DFT results

formula & space group & system & functional & remark & result \\
\hline
AuAg2SnBi & P3m1 & fixed AuIn2SnBi cell & DFT-PBEsol & - & density of electronic states g(E) within roughly 0.2 eV on either side of the Fermi level 0.533 states/eV per atom \\
InGaAsSb & P4/mmm & at 1 GPa & DFT-r2SCAN & - & density of electronic states g(E) within roughly 0.2 eV on either side of the Fermi level 0.534 states/eV per atom; Fermi-surface average of vF 8.291 10⁵ m/s \\
BaIrO2 & Cmcm & +1% biaxial strain in the (010) plane & r2SCAN+SOC & - & density of electronic states g(E) within roughly 0.2 eV on either side of the Fermi level 0.412 states/eV per atom; strain-induced change in total energy 1.862 meV atom⁻¹; mean in-plane stress (negative in compression) 1.630 GPa \\
V2CAs2 & R-3m & +0.75% isotropic strain within the (0001) plane & r2SCAN+D3(BJ) & doubtful: the average over energy may be far from the value at the Fermi level itself, and can even change the other way & density of electronic states g(E) within roughly 0.2 eV on either side of the Fermi level 0.612 states/eV per atom \\
ZrAg3 & Pm-3m & - & WC & - & density of electronic states g(E) within roughly 0.2 eV on either side of the Fermi level 1.472 states/eV per atom; Fermi-surface average of vF 2.551 10⁵ m/s \\
Sc2PtGa & P4/mmm & - & WC & - & density of electronic states g(E) within roughly 0.2 eV on either side of the Fermi level 0.477 states/eV per atom; Fermi-surface average of vF 4.763 10⁵ m/s \\
FeCo3 & P-6m2 & - & MVS & - & density of electronic states g(E) within roughly 0.2 eV on either side of the Fermi level 0.942 states/eV per atom; Fermi-surface average of vF 2.679 10⁵ m/s; degree of spin polarisation around EF -74.90 %; maximum spin magnetic moment on a single atom 2.726 Bohr magnetons \\
Cr2NiPt5 & I4/mmm & - & DFT-r2SCAN & - & density of electronic states g(E) within roughly 0.2 eV on either side of the Fermi level 0.914 states/eV per atom; degree of spin polarisation around EF 31.36 %; maximum spin magnetic moment on a single atom 3.130 Bohr magnetons \\
Co2Pt6Ni & Fmmm & - & DFT-r2SCAN & - & density of electronic states g(E) within roughly 0.2 eV on either side of the Fermi level 0.734 states/eV per atom; degree of spin polarisation around EF -51.86 %; maximum spin magnetic moment on a single atom 2.237 Bohr magnetons \\
CoPtAl2 & P21 & +0.75% uniaxial strain along [100] & DFT-PBEsol & - & density of electronic states g(E) within roughly 0.2 eV on either side of the Fermi level 0.655 states/eV per atom; degree of spin polarisation around EF -18.96 %; maximum spin magnetic moment on a single atom 0.581 Bohr magnetons; strain-induced change in total energy 0.447 meV atom⁻¹; σ_uniaxial (tensile > 0) 1.497 GPa \\
Hf3Sn & Pm-3n & - & DFT-HSE06 & - & density of electronic states g(E) within roughly 0.2 eV on either side of the Fermi level 0.829 states/eV per atom \\
PuRh3 & Pm-3m & - & DFT-HSE06 & doubtful: the cells may be in different spin or electronic states, so their differences needn't come from the stated change & density of electronic states g(E) within roughly 0.2 eV on either side of the Fermi level 1.648 states/eV per atom; Fermi-surface average of vF 2.995 10⁵ m/s \\